Simulation summary

O vacancy near the interface of SiO2 on the polar faces of GaN, interface 1 between GaN (Ga face, (0001)) and amorphous SiO2, 5.8 Å into the SiO2, 2 Si nearest neighbours | r2SCAN (remark: one site in one model; not converged with the cell's size; the same calculation in HSE06 missed its lab check) | E(+2/0) − E_V, with E_V of GaN: 1.78 eV
H_i near the Al2O3/GaN(0001) interface, Al2O3 on N-face GaN(000-1), interface 2, 3.5 Å deep in the GaN, 1 N neighbours for q = +1, 3 Ga for q = -1 | HSE06 (remark: one site in one model; a metastable level; the H stays a proton, with its electrons on the stack's own atoms; its depth differs with its charge; this method missed its lab check) | E(0/-1) − E_V, with E_V of GaN: 1.84 eV | thermodynamic transition level (0/-1), energy below the conduction band edge of GaN: 1.37 eV | ε(0/-1) − E_VBM, a-Al2O3: 3.32 eV | CTL (0/-1) depth below the a-Al2O3 CBM: 2.12 eV